DFT results

## non-crystalline In–Ga–Zn oxide with [In]:[Ga]:[Zn] = 3:1:2, O atom (bonded to 3 In and 1 Zn at 1.98 to 2.59 Å), defect-free quenched configuration #2
r²SCAN results
remark: such values missed their lab check; a learned potential made the glass
¹⁷O QCC (C_Q): 1.70 MHz
EFG asymmetry parameter η: 0.63

## pristine rutile TiO2(110), reaction Ti* + Hhfac(g) → Ti(hfac)* + H* (on O) at a top Ti atom (originally bonded to 5 O), surface unit cell of 1.15 nm²
RPBE//r2SCAN+rVV10 results
remark: not checked against measurements; sensitive to the slab's thickness
ΔE_uptake of the ligand: -0.10 eV

## Ge–Si bond cleavage in GeHF2-SiH3 (a cluster model of SiGe) by OH⁻ in aqueous solution, 3 additional explicit H₂O, etchant at 1 mol L⁻¹, associative reaction path
DLPNO-CCSD(T)/CBS//B3LYP-D4 plus ωB97M-V/SMD solvation results
remark: this method missed its lab check; rough, as its top isn't a saddle; ωB97M-V's barriers for Ge and SiGe are far above those from measured etch rates
ΔG‡ at 25 °C (maximum rise in G from the reactants or any prior minimum): 129.3 kJ/mol
log10 of the Eyring rate constant per bond (s⁻¹) at 25 °C and 1 M etchant: -9.9

## Ir (iridium) (Fm-3m), self-supporting film (orientation (100), thickness 0.77 nm), 4 atomic layers thick, top surface covered by an ordered oxygen overlayer at 6.7 atoms nm⁻², T = 300 K, current ∥ [001]
RPBE on rescaled r2SCAN geometries results
remark: not checked against measurements
conductance per unit width in the ballistic limit: 14.6 G₀/nm
ballistic conductance per unit area: 1.46 ×10¹⁵ S/m²
(G_bal/A)/(G_bal/A)_bulk: 0.725
ratio of electrical conductivity to that of the bulk for a common constant relaxation time: 0.393
ballistic conductance relative to the clean film along the same crystal direction: 0.663

## W2 cluster on freestanding monolayer MoS2 with one in 16 top S atoms missing, no reaction with the surface
HSE06+D3(BJ)//r2SCAN+rVV10 results
remark: the same calculation in r2SCAN+rVV10 missed its lab check; only one of the forms has an atom in the vacancy; rests on an intact structure that is metastable against reacting with the surface; the program warned about an electronic state; the flat form isn't level
energy of the heaped or upright form less the flat-lying form: 3.79 eV

## amorphous SiO2 with 4.1 OH per nm², tricarbonyl(trimethylenemethane)ruthenium adsorbed on a full inhibitor layer of 2,2,6,6-tetramethyl-3,5-heptanedione (enol) (bound by Hthd + OH* → C11H19O2* + H2O; 1.4 per nm²), 1.45 nm² cell, gas at 10 Pa
transition-state theory on rev-vdW-DF2//r2SCAN+rVV10 results
remark: not checked against measurements; one patch of a glass that a learned potential made; the reference layer relaxed to a lower form; the slab has a lower form; with estimated vibrations
log10 of the equilibrium fractional coverage by the intact molecule at 250 °C, ignoring reactions: -9.7

## [TiOF(H2O)4]⁺(aq), distorted octahedron, spin multiplicity 1
ωB97M-V/SMD//B3LYP-D4 with no outer waters results
ε_HOMO: -11.603 eV
energy of the lowest unoccupied molecular orbital (which may be diffuse): 0.438 eV
solvation energy ΔE_solv in implicit solvent: -418.2 kJ/mol
μ about the COM: 15.43 D

## W (tungsten) (Im-3m), step edge parallel to [1-10] between (110) terraces, non-reconstructed (9 9 -2) vicinal slab, 1 ML step height, 14.2 Å terrace width
LDA on rescaled PBEsol geometries results
remark: the same calculation in r2SCAN+rVV10 missed its lab check
E_step per period along the step: 1058 meV
step energy per unit length: 238.2 meV/Å

## free-standing SnO2(100) thin film (rutile, P42/mnm, 6 cation layers), 2×1 supercell, 2 HCl adsorbed on each surface per 30 Å² cell
LDA on r2SCAN+rVV10 geometries results
remark: not checked against measurements; sensitive to the arrangement of H
magnitude of the vacuum-level offset between the two faces: 0.00 eV

## Ag single atom on free-standing 1L 1H-MoS2 with an opposite-face S divacancy at minimum separation, at 2% biaxial tensile strain
rev-vdW-DF2 on r2SCAN+rVV10 geometries results
remark: not checked against measurements
through-sheet diffusion barrier from where the atom lands: 2.86 eV

## hydroxylated monoclinic HfO2(-111), with 2.3 terminal OH and 2.3 bridging OH per nm², O atom (bonded to H and C; accepting an H bond from O) of intact adsorbed hexafluoroacetylacetone (enol), coverage 0.76 per nm²
HSE06 ΔSCF on r2SCAN+rVV10 geometries results
remark: not checked against measurements; at best metastable, as a reacted form is lower; a bond of the surface opens
core-level O 1s binding-energy shift (relative to O bonded to H and C in gaseous Hhfac): -1.63 eV

## gas-phase dissociative ionization e⁻ + TaO(OMe)2 → Ta(OMe)2⁺ + O + 2 e⁻
B2GP-PLYP-D3(BJ)//ωB97X-D3(BJ) results
remark: not checked against measurements; a ground state's spin is unsure
thermodynamic threshold energy at 0 K: 14.35 eV

## SiHCH3 adsorbed on the Co/Si termination of CoSi2(110)
RPBE//rev-vdW-DF2 results
remark: the same calculation in rev-vdW-DF2 missed its lab check
formation energy relative to CH4(g), SiH4(g) and H2(g): -0.09 eV

## one molybdenum adatom on a 1×1 commensurate platinum overlayer two atomic layers thick on Ru(0001)
transition-state theory on PBEsol with r2SCAN+rVV10's prefactor results
remark: not checked against measurements; the adatom is metastable, as it's lower once it enters or rearranges the surface; functionals disagree on its spin; the added element's arrangement is assumed
hopping rate per path in the easiest direction at 25 °C: 4.1e+09 s⁻¹
hopping rate per path in the easiest direction at 100 °C: 1.5e+10 s⁻¹
hopping rate per path in the easiest direction at 250 °C: 6.4e+10 s⁻¹

## single Ta atom on unsupported 1H-phase MoSe2 monolayer with one substitutional O at an upper-face Se site
rev-vdW-DF2 on r2SCAN+rVV10 geometries results
remark: the same calculation in r2SCAN+rVV10 missed its lab check; the atom pulls one of the sheet's from its place
ΔETS for atom permeation, referenced to the gas-phase atom: -3.59 eV
saddle-point energy for permeation through the sheet, relative to an adatom on the pristine sheet: -1.26 eV

## the gas-phase ion-pair formation e⁻ + CoHF → CoH⁺ + F⁻ + e⁻
CCSD(T)//ωB97X-D3(BJ) results
remark: not checked against measurements
thermodynamic threshold energy at 0 K: 9.74 eV

## SiO2/strained-Si0.75Ge0.25(110) (in-plane lattice constant of Si), Si atom (bonded to 1 Si at 2.33 Å and 3 Ge at 2.38 Å; 8.7 Å into the Si0.75Ge0.25 from the interface) in a stack
r2SCAN ΔSCF on HSE06 geometries results
remark: atoms' shifts narrowly missed their lab check; one small model of the interface; the frozen core made Si's shifts 12% too large in test molecules
EB − ⟨EB⟩ for Si 2p (average taken inside the Si0.75Ge0.25): 0.02 eV

## InAg2Y (Fm-3m), at the r2SCAN equilibrium geometry
LAK results
⟨vF⟩: 7.83 ×10⁵ m/s

## TiN(001)/m-HfO2(010)/TiN(001) stack with 3.7 extra O atoms per nm², C on O's site (2.2 Å into the monoclinic HfO2(010) from the electrode's outer plane; nearest its centre are C at 0.0 Å, Ti at 1.9 Å and Hf at 2.2 Å) in a stack
PBEsol on r2SCAN geometries results
remark: atoms' shifts narrowly missed their lab check; one small model of the interface
initial-state O 1s XPS shift produced by the defect at a single atomic site 3.1 Å from its center: 0.08 eV
initial-state O 1s XPS shift produced by the defect at a single atomic site 3.3 Å from its center: 0.00 eV
initial-state Hf 4f XPS shift produced by the defect at a single atomic site 3.4 Å from its center: -0.02 eV

## clean Mo(110), benzoic acid adsorbed, 1.12 nm² surface unit cell
RPBE//r2SCAN+rVV10 results
remark: not checked against measurements
adsorption energy for molecular (undissociated) adsorption, negative if favourable: -1.50 eV

## a-InGaZnO4 (cooling rate 3 K/ps), Ga atom (bonded to 4 O; 3.18 Å from the defect) at an O vacancy holding one H (charge -1; as H on metal; the missing O was bonded to 1 In, 1 Ga and 2 Zn; nearest metals Ga at 1.7 Å, Zn at 1.9 Å, In at 2.4 Å, Zn at 2.5 Å and Ga at 3.5 Å)
r²SCAN results
remark: not checked against measurements; a learned potential made the glass; it may ionize in a larger cell; metals trap two of the electrons, and in HSE06 such forms are almost never as stable as charge +1; without the cell's charged background, about 0.2 eV higher per unit of positive charge; with the core hole its sign may differ
Ga 1s binding energy shift without final-state effects, relative to the Ga average in the defect-free film: -0.43 eV
initial-state chemical shift of the Ga 1s XPS binding energy from the same atom's defect-free value: -0.15 eV

## 4H-silicon carbide, V_C-As_Si associate, 4H polytype, charge 0, spin 1/2, on the hexagonal site of Si and the quasi-cubic site of C, about Cs symmetry, nucleus: Si with 3 C at 1.88 Å, with the most spin
PBEsol on HSE06 geometries results
remark: the isotropic part lacks core polarization
A_iso(²⁹Si): -359 MHz
b(²⁹Si) (A∥ = a + 2b): -43.1 MHz

## HfZrO4 (HZO) (Pc), Cu_Hf, total magnetic moment 1 μB for q = -2 and 0 μB for q = -3
r²SCAN results
remark: one vibration describes it poorly; the host also self-traps holes; such barriers missed their lab check, and real ones can be far lower
classical hole capture barrier at charge -3 from the configuration coordinate diagram: 0.93 eV
Marcus barrier height for hole trapping at the defect with charge -3: 0.79 eV

## one Ti atom on free-standing monolayer 1T-HfS2 with one S vacancy in the upper face, where it lands from above
r2SCAN+rVV10 results
net Bader charge of Ti: 0.79 e
atomic moment of titanium by Hirshfeld analysis: 1.75 μB
net spin moment: 2 μB
closest Ti–S distance: 2.43 Å
closest Ti–Hf distance: 2.95 Å